DFT results

compound  space group  case  method  remark  result
non-crystalline In–Ga–Zn oxide with [In]:[Ga]:[Zn] = 2:1:2  -  O atom (bonded to 2 Ga and 1 Zn; 3.22 Å from the defect) at an O vacancy holding one H (charge +1; as H on metal; the missing O was bonded to 1 In, 1 Ga and 1 Zn; nearest metals Ga at 1.6 Å, Zn at 2.0 Å, In at 2.4 Å, Zn at 3.5 Å and Zn at 3.7 Å)  HSE06 on r2SCAN geometries  such values missed their lab check; a learned potential made the glass  ¹⁷O quadrupolar coupling constant C_Q -4.26 MHz
a 2-atom Au cluster on bare α-Al2O3(0001)  -  unreacted with the surface  HSE06+D3(BJ)//r2SCAN+rVV10  the same calculation in r2SCAN+rVV10 missed its lab check; the flat form isn't level  energy of the heaped or upright form less the flat-lying form 0.51 eV
the gas-phase dissociative electron attachment e⁻ + In(NMe2) → In + NMe2⁻  -  -  ωB97M-V//ωB97X-D3(BJ)  not checked against measurements  thermodynamic energy threshold E_thr at 0 K 1.95 eV
β-Si3N4 (0001) surface with NH2 and NH densities of 6.0 and 6.0 nm⁻², respectively  -  reaction N-Hf(NH2)2(NEtMe)* + NH3 → N-Hf(NH2)3* + HNEtMe (co-reactant's ligand exchange; following N-H* + Hf(NEtMe)4 → N-Hf(NEtMe)3* + HNEtMe and then N-Hf(NEtMe)3* + NH3 → N-Hf(NH2)(NEtMe)2* + HNEtMe and then N-Hf(NH2)(NEtMe)2* + NH3 → N-Hf(NH2)2(NEtMe)* + HNEtMe; the grafted Hf is bonded to one NH and one NH2 of the surface), 1.50 nm² surface cell  ωB97M-V//r2SCAN+rVV10  r2SCAN+rVV10 missed its lab check on barriers  activation energy from the adsorbed state 0.94 eV; E_TS relative to separated reactants 0.38 eV; reverse barrier from the adsorbed products 0.55 eV; overall reaction barrier, maximum energy rise from any state to a subsequent state, including product desorption 0.94 eV
(101) surface of α-cristobalite SiO2 with a single-silanol density of 4.9 nm⁻²  -  C atom (in C6H19N3OTa; bonded to 3 H and N; one of 6 alike) of the adsorbed product of the step O-Ta(NMe2)4* + H2O → O-Ta(NMe2)3(OH)* + HNMe2 (earlier: Ta(NMe2)5 binds at O-H and loses NMe2 as HNMe2), coverage 0.61 × 10¹⁴ cm⁻²  PBEsol ΔSCF on r2SCAN+rVV10 geometries  its lab check passed, but had no case like this; the product may have lower forms  C 1s binding energy (referenced to the vacuum level of the adsorbate-free surface, calibrated to one measured line) 291.23 eV
InGaZnO4  P2/m  substitutional Tc on the Ga site, Ga and Zn ordered in rows, charge +3, spin 1/2, about Cs symmetry, nucleus: Zn with 4 O at 1.91 to 2.07 Å, 3.34 Å from the atom with the most spin, mean of 2 alike  HSE06  the isotropic part lacks core polarization  ⁶⁷Zn HFC tensor eigenvalue of least magnitude 1.33 MHz; principal component of A(⁶⁷Zn) with the second-largest absolute value 1.41 MHz; largest-magnitude principal value of the ⁶⁷Zn hyperfine tensor 1.79 MHz
dissociation of adsorbed Ir(CH2CHCH2)3 into adsorbed Ir(CH2CHCH2)2(CH2CHCH) and an adsorbed H atom on Si-terminated IrSi(011) (axes b < a < c)  -  -  harmonic transition-state theory on optB88-vdW//rev-vdW-DF2  the same calculation in rev-vdW-DF2 missed its lab check on barriers  base-10 logarithm of the forward reaction rate constant in s⁻¹ at 200 °C 2.5; base-10 logarithm of the forward reaction rate constant in s⁻¹ at 300 °C 4.4; base-10 logarithm of the forward reaction rate constant in s⁻¹ at 400 °C 5.7; log10 k_b (s⁻¹ per site, unit coverages) at 300 °C -3.3; log10 of the reaction probability per incident gas molecule at 300 °C 0.0
InP (F-43m) with Te on 6.25% of the P sites (1.2×10²¹ cm⁻³)  -  periodic array of neutral dopants, at the undoped r2SCAN+rVV10 lattice, no spin-orbit coupling  r2SCAN  the same calculation in HSE06 missed its lab check  theoretical Δ(E_C − E_V) on doping for the host-like band edges 0.027 eV
H–Re pair (neutral atoms, isolated)  -  ΔE = E_pair − ΣE_atom, lowest electronic state identified  scalar-relativistic ωB97M-V  not checked against measurements  pair potential V(r) at r = 0.07 Å 8175.3 eV; pair potential V(r) at r = 0.1 Å 4657.4 eV; pair potential V(r) at r = 0.125 Å 3190.4 eV; pair potential V(r) at r = 0.15 Å 2286.3 eV; pair potential V(r) at r = 0.2 Å 1272.0 eV; pair potential V(r) at r = 0.25 Å 771.9 eV
alpha-Ga2O3  R-3c  interstitial Fe  r2SCAN with HSE06 band edges  a lower state may be missing; an unsure finite-size correction; such peaks were too low in GaN  E_em (radiative e⁻ capture, initial charge +4) 2.64 eV
HfO2  Pca21  In on Hf's site  r2SCAN  this charge state isn't settled  d_NN(In–O) at q = -3 2.17 Å; magnitude of the In displacement from its lattice site for defect charge -3 0.21 Å
pristine Ru(0001) slab  -  band of the antisymmetric Ru-O stretch of O bonded to three Ru (4 modes per cell) at the reacting site after the step O2 → O* + O* (O2 dissociates at its O-O bond), cell area 1.0 nm²  r2SCAN+rVV10  such values missed their lab check in r2SCAN+rVV10; the product may have lower forms  lowest harmonic frequency in the band 392 cm⁻¹; maximum harmonic wavenumber among the band's modes 441 cm⁻¹
Re(0001) with a terrace Cl coverage of 1.0 nm⁻²  -  etch step *ReCl + *Cl → ReCl2(g) (the Re is an adatom, and takes Cl from the terrace), 1.05 nm² surface cell  rev-vdW-DF2//r2SCAN+rVV10  not checked against measurements; a higher saddle may lie on the way  activation energy barrier 0.83 eV; reverse barrier from the adsorbed products 0.64 eV
dissociative attachment process e + SiCl(NH2)3 → Cl + Si(NH2)3⁻ in the gas phase  -  -  CCSD(T)//ωB97X-D3(BJ)  not checked against measurements  thermodynamic energy threshold E_thr at 0 K 4.31 eV
an extra Cu atom in amorphous Y2Si2O7  -  charge 0, mean over cells  DD-PBE0 on r2SCAN geometries  not checked against measurements; a learned potential made the glass; charge or spin leaves the guest in some cells; a saddle is unconfirmed  migration barrier over 10 Å from the lowest-energy site 1.50 eV
polar orthorhombic ZrO2 (space group 29) with cation-site La at 6.25% and compensating O vacancies on 1.56% of the O sublattice  -  (111) thin film under -2% epitaxial strain, equal biaxial, one Zr30La2O63 SQS supercell, single-domain, Cartesian 1 along the longest lattice vector of the polar cell, 3 along +P with fluorite as the zero of polarization  LDA  not checked against measurements  stiffness matrix element C44 76 GPa; stiffness matrix element C55 74 GPa; stiffness matrix element C66 107 GPa